DFT results

TiSnSe4 in P2/m, Bi_Sn defect, on 1 of 4 sublattice sites; rev-vdW-DF2 (remark: doubtful: it includes the strain energy of another functional's geometry); energy of substitution: 0.34 eV
Ba3SrS4 in Pm-3m, La_Sr defect, on 1 of 4 sublattice sites; PBE (remark: doubtful); energy of substitution: 0.38 eV